Simulation summary

When InGa6As4Sb3 [Cm] is calculated with B1WC, the theoretical smallest direct gap is 0.343 eV.

When Ag3TeO4F [P-43m] is calculated with HISS, the theoretical smallest direct gap is 3.086 eV, the elastic constant C11 is 59.77 GPa, the elastic constant C12 is 58.31 GPa and the elastic constant C44 is -6.54 GPa.

We ran HSE06 hybrid DFT on anhydrite (anhydrous calcium sulfate) (+1.6% uniaxial strain along [100]) and found that its theoretical smallest direct gap is 8.539 eV.

When Mg6Se4TeS [Cm] is calculated with HSE06 hybrid DFT, the theoretical smallest direct gap is 2.778 eV and the hole mass (harmonic mean over directions) is 0.566 m_e.

When ZnAg2SnTe4 [I-42m] is calculated with HSE06 hybrid DFT, the theoretical smallest direct gap is 0.464 eV and the hole mass (harmonic mean over directions) is 0.153 m_e.

When Cu2ZnSnS3Se [P1] is calculated with HSEsol, the theoretical smallest direct gap is 1.274 eV.

When Cd3Zn3SeTe5 [P3m1] (+1% uniaxial strain along [0001]) is calculated with HSE06 hybrid DFT, the theoretical smallest direct gap is 1.139 eV, the energy relative to the unstrained cell is 0.684 meV/atom and the uniaxial stress, positive in tension is 0.708 GPa.

When Cd6HfO8 [Fm-3m] is calculated with GW (G₀W₀@r2SCAN), the theoretical smallest direct gap is 1.285 eV.